Calculated properties

HSE06 with spin–orbit coupling run on KVO2(SeO4)·3H2O (space group P21), electrons as charge carriers finished: Seebeck coefficient S at T = 300 K and doping concentration 1e+18 cm⁻³ = -723 uV/K, Seebeck coefficient S at T = 300 K and doping concentration 1e+19 cm⁻³ = -524 uV/K, Seebeck coefficient S at T = 300 K and doping concentration 1e+20 cm⁻³ = -328 uV/K, Seebeck coefficient S at T = 300 K and doping concentration 1e+21 cm⁻³ = -142 uV/K
HSE06 with spin–orbit coupling run on IrPSr (space group P213), hole carriers finished: Seebeck coefficient S at T = 300 K and doping concentration 1e+18 cm⁻³ = 4 uV/K, Seebeck coefficient S at T = 300 K and doping concentration 1e+19 cm⁻³ = 4 uV/K, Seebeck coefficient S at T = 300 K and doping concentration 1e+20 cm⁻³ = 4 uV/K, Seebeck coefficient S at T = 300 K and doping concentration 1e+21 cm⁻³ = 5 uV/K